Computed values

With DD-PBE0 on HSE06 geometries, we obtain for a nearest-neighbor Li<sub>Mg</sub>–B<sub>Mg</sub> pair in magnesia (MgO) (space group Fm-3m) (charge +1, spin 1/2, about Cs symmetry, nucleus: O with 6 Mg at 2.09 to 2.13 Å, 2.94 Å from the atom with the most spin, mean of 2 alike) (remark: HSE06, which gave the structure, may spread the hole too far) an isotropic hyperfine parameter a for ¹⁷O of -2.21 MHz, an A<sub>dip</sub>(¹⁷O) (A∥ = A<sub>iso</sub> + 2A_dip) of -4.24 MHz, a ¹⁷O nuclear quadrupole coupling e²Qq/h of -0.65 MHz and a net spin within the atom's Voronoi cell of 0.022 electrons.
Calculations on Ge–O bond cleavage in Ge(OH)<sub>3</sub>-OGe(OH)<sub>3</sub> (a cluster model of GeO<sub>2</sub>) by HF in aqueous solution (2 added explicit waters, c(etchant) = 1 mol/L, along the associative path) with r2SCAN-D4/SMD//B3LYP-D4 (remark: this method missed its lab check) yield a Gibbs free energy of the reactant complex relative to the separated reactants at 25 °C of 2.2 kJ/mol, a first transition-state free energy with respect to infinitely separated reactants (germanium–fluorine bond formation and hydrogen transfer, 25 °C) of 27.9 kJ/mol, a Gibbs energy change from the separated reactants to the first intermediate (adduct) at 25 °C of 10.4 kJ/mol, a Gibbs free energy of the second intermediate (adduct) relative to the separated reactants at 25 °C of 3.6 kJ/mol and a ΔG of the product complex vs. separated reactants (25 °C) of 6.6 kJ/mol.
Calculations on the recoil ejection of Ga(OH) from the surface of non-crystalline InGaZnO<sub>4</sub> with OH, in reconstructed form (centre-of-mass kick of 16.61 eV on Ga(OH) along the outward normal, anchored by 3 Ga-O bonds, Ga 2.48 Å under the highest atom, 1.16 nm² cell, 0 K, one trajectory, fragment defined as the kicked atoms plus attached ligands, excluding any that came off) with r2SCAN molecular dynamics (remark: may be off, as the trajectory didn't conserve energy well; a learned potential made the glass) yield a KE_⊥ of the departing fragment at 82.23 fs of 3.78 eV, a KE_⊥ of the departing fragment at 100.23 fs of 2.92 eV, a KE_⊥ of the departing fragment at 121.23 fs of 2.52 eV, a KE_⊥ of the departing fragment at 143.43 fs of 1.71 eV, a KE_⊥ of the departing fragment at 172.35 fs of 1.01 eV and a KE_⊥ of the departing fragment at 205.35 fs of 0.66 eV.
With LAK + defect scattering theory, we obtain for a nearest-neighbor V<sub>Sc</sub>–N<sub>i</sub> pair in scandium trialuminide (Al<sub>3</sub>Sc) (space group Pm-3m) (remark: not checked against measurements) a residual resistivity increase per at.% of defects, dilute limit of 24.0 μΩ cm per at.%.
Calculations on the reaction SiCH3* → CH3* + Si* on Ni-terminated δ-Ni2Si(100) (axes b < a < c) precovered with 13.4 Si per nm² (supercell area of 1.05 nm²) with rev-vdW-DF2 (remark: this method missed its lab check on clean surfaces' barriers; the surface itself rearranges) yield an activation energy from the adsorbed reactant of 1.46 eV, an activation energy of the reverse reaction from the separately adsorbed products of 1.95 eV and a change in apparent activation energy relative to the clean surface, both measured from the gas phase of 1.08 eV.
Calculations on N_C at a Lomer edge dislocation in carbon (C) (space group Fd-3m) (Burgers vector 1/2⟨110⟩, line along ⟨110⟩, glide plane (001), core structure: 5/7 ring, one defect per 10.1 Å of line) with dielectric-dependent r2SCAN hybrid on r2SCAN geometries (remark: the same calculation in r2SCAN missed its lab check in Si; may be much too strong, as the cell's other dislocations add to the shear; the crystal between the cell's cores is strongly sheared) yield a binding energy to the dislocation (positive = attractive) for a mid-gap Fermi level, charge state 0 at the core and +1 in the bulk of 2.07 eV.
With PBEsol with a finer k-mesh on r2SCAN+rVV10 geometries, we obtain for an orthorhombic (Pca2_1) HfO<sub>2</sub>(001) ferroelectric capacitor with Rh(111) electrodes at zero bias (8 cation layers thick, fcc Rh strained to match the film, abrupt interfaces, single domain, polarization referenced to cubic fluorite) (remark: the same calculation in HSE06 missed its lab check; the electrode is strained by up to 5.8%) a Φ<sub>p</sub> (P pointing toward the interface) of 1.62 eV.
With HISS, we obtain for a nearest-neighbor V<sub>N</sub>–P<sub>Si</sub> pair in beta-silicon nitride (N site in a shell of 3 Si, mean radius 1.74 Å, charge states -2 and -3 with net moments of 0 μB and 1 μB respectively) (remark: a lower electronic state was found; it has rearranged away from the named sites; such values missed their lab check) a luminescence band width at 0 K for capture of a hole by the defect with charge -3 of 0.44 eV.
With rev-vdW-DF2//r2SCAN+rVV10, we obtain for the etch step (*Si)(*SiH)2SiF + HF(g) + H2O(g) → (*Si)(*SiH)SiF2 + *SiH2 + H2O(g) (HF breaking the Si-Si chain bond, with H2O as the proton's relay) on (110)-oriented silicon in which every top surface atom carries one H atom (cell area 1.25 nm²) (remark: r2SCAN+rVV10 missed its lab check on barriers; a lower path may exist) an activation energy from the adsorbed state of 1.73 eV, an energy of the transition state with respect to the infinitely separated reactants of 0.95 eV and a reverse barrier height measured from the adsorbed product state of 1.41 eV.
With r²SCAN, we obtain for Mg on Ga's site next to N on As's site in zinc-blende GaAs (space group F-43m) (charge -1, C3v symmetry) a ⟨d(N–Ga)⟩ (defect N, 3 neighbors, 64-site cell, 1 k-point) of 2.029 Å, a d(Mg–N) at the defect (64-atom host supercell, 1 k-point) of 2.122 Å and a total spin magnetic moment of 0 μB.
Calculations on a W atom (in F5W; bonded to 5 F, and to 2 O of the surface) of reacted WF6 (split into F5W (on Al and O) and F (on Al)) on clean a-Al<sub>2</sub>O<sub>3</sub> slab (surface coverage 0.90 nm⁻²) with r2SCAN ΔSCF on r2SCAN+rVV10 geometries (remark: not checked against measurements; one small patch, and a learned potential made the glass; other products may be lower; less sure for a transition metal in a compound) yield a W 4f7/2 XPS shift due to initial-state effects, relative to W with 6 bonded F neighbors in WF<sub>6</sub> vapor of -0.34 eV.
With harmonic transition-state theory on r2SCAN+rVV10//rev-vdW-DF2, we obtain for the surface reaction SiHCl<sub>3</sub>_ad → SiCl<sub>3</sub>_ad + H_ad on Si-terminated TaSi<sub>2</sub>(10-12) in the presence of 6.5 coadsorbed I per nm² (supercell area of 1.53 nm²) (remark: the same calculation in rev-vdW-DF2 missed its lab check on clean surfaces' barriers; the surface itself rearranges; an adsorbed state may be short-lived; the barrier may be too high, as the path starts above the reactants' lowest state; the layer rearranges into a higher form than its reference, and a lower one may exist; the search may have missed a lower arrangement of the layer; may be too fast, as any rise to the separated fragments isn't counted) a log10 of the forward rate constant in s⁻¹ at 200 °C of -22.9, a log10 of the forward rate constant in s⁻¹ at 300 °C of -16.9 and a log10 of the forward rate constant in s⁻¹ at 400 °C of -12.7.